Computed values

PaK5S5 (C2/m, no. 12) by r2SCAN+rVV10 => volume 30.8 Å³ per atom
In2CuHf (P4/mmm, no. 123) by r2SCAN meta-GGA => volume 19.0 Å³ per atom